At the r²SCAN level, Al3Ga2NiTh3 (P-62m, no. 189) shows an electrical resistivity of a square nanowire 8 nm wide at 300 K (r2SCAN) of 87.1 micro-ohm cm. At the the Bethe-Salpeter equation (on r2SCAN's bands) level, Zn2Se4O9 (C2, no. 5) (gap: G0W0) shows a BSE binding energy of the lowest singlet exciton of 0.439 eV, a first bright exciton energy above S_1 of 0.000 meV, an E(first non-dark singlet) − E(S_1) of 0.000 meV, a first bright exciton's total oscillator strength of 2.37 per nm³, a lowest bright exciton oscillator strength for optimally polarised light of 7.1 per nm³ and a singlet–triplet exchange splitting of the lowest exciton of 1241.0 meV. According to r2SCAN+rVV10, YOTeI (P4/nmm, no. 129) has a net magnetization of 0.00 Bohr magnetons per atom. At the HSE level, CsHS (P4/nmm, no. 129) shows a theoretical min. direct gap of 4.14 eV. At the r²SCAN level, Ca3B2N4 (Cmce, no. 64) shows a volume of 14.4 Å3/atom. According to r²SCAN, MgKP (P4/nmm, no. 129) has a high-frequency relative permittivity of 5.34, a frequency of the lowest-lying optic mode at the zone centre of 108 cm^-1, a highest zone-centre phonon wavenumber with the longitudinal-optical (LO) correction of 365 cm^-1 and an inverse effective dielectric constant (1/ε_∞ − 1/ε_0) of 0.0890. According to r²SCAN, ZnCu2SiTe4 (Pmn21, no. 31) has a static dielectric constant κ of 11.7. According to rev-vdW-DF2, LiPbO(OH) (P4/nmm) has a mass density of 6.76 g cm⁻³ and an energy above the convex hull of competing phases of -1 meV atom⁻¹. According to r²SCAN, AgSbP2S6 (P21) has a formation energy from the elements of -0.28 eV per atom. According to HSE, GaAl2AsSe3 (Pmm2) has a theoretical E_gap of 2.16 eV. According to r2SCAN+rVV10, In2SeS (C2) has an electron band mass of 0.25 mₑ. At the HSE level, W2TbLiO8 (P2, no. 3) (remark: 4f levels left out) shows a theoretical E_gap of 4.98 eV. According to r2SCAN+rVV10, NiHfK2As2 (P-4m2, no. 115) has a volume of 23.8 Å3/atom. According to r²SCAN, Pt3Th (Pm-3m, no. 221) has a mass density of 18.10 g cm⁻³, an energy above the convex hull of competing phases of 32 meV atom⁻¹, an energy of cohesion of 6.87 eV per atom and an electronic DOS g(E_F) of 0.34 per eV per atom. At the r2SCAN+rVV10 level, Li3BO3 (P63/m, no. 176) shows a net magnetization of 0.00 Bohr magnetons per atom. According to r2SCAN+rVV10, SrSbF5 (Pbcm, no. 57) has a mass density of 4.79 g cm⁻³, an energy above the convex hull of competing phases of -38 meV atom⁻¹ and an energy of cohesion of 4.62 eV per atom. At the an independent-particle absorption spectrum (PBE, shifted to HSE06's gap) level, HfCuLiSe3 (Cmc21, no. 36) (gap: HSE06, wavelength: 589, thickness: 500) shows a theoretical energy of the absorption threshold above the fundamental gap of 0.02 eV, a spread in the absorption edge across light polarizations of 0.53 eV, an absorption coefficient at 589 nm of 6.74 per μm, a maximum theoretical power conversion efficiency (PCE) of a solar absorber layer 500 nm thick of 32.2 %, a refractive index at 589 nm of 3.32 and a birefringence (λ = 589 nm) of 0.431. According to r2SCAN+rVV10, BeOsTh (P4/nmm, no. 129) has a net magnetization of 0.00 Bohr magnetons per atom. According to r²SCAN, BeV3N (Cmcm, no. 63) has an electrical resistivity of a square nanowire 8 nm wide at 300 K (r2SCAN) of 52.1 micro-ohm cm. According to r2SCAN+rVV10, InRbSi2S6 (P32, no. 145) has a mass density of 3.03 g cm⁻³, an energy above the convex hull of competing phases of 8 meV atom⁻¹ and an energy of cohesion of 4.13 eV per atom. At the r²SCAN level, In2BeF4 (Pnma, no. 62) shows a mass density of 4.21 g cm⁻³ and an energy of cohesion of 4.28 eV per atom. At the r²SCAN level, UBe16C9 (R-3m) shows a reflectivity at 58.4 nm (TDDFT) of 33.7 %, a reflectivity at 30.4 nm (TDDFT) of 1.27 %, an attenuation length at a wavelength of 58.4 nm from time-dependent DFT of 8.5 nm and an attenuation length at a wavelength of 30.4 nm from time-dependent DFT of 35.5 nm. At the r2SCAN+rVV10 level, WAuAgSe4 (I222, no. 23) shows a mass density of 7.29 g cm⁻³, an energy above the convex hull of competing phases of 135 meV atom⁻¹ and an energy of cohesion of 3.93 eV per atom. According to r2SCAN+rVV10, CdNaBr3 (R3c, no. 161) has a volume of 28.1 Å3/atom.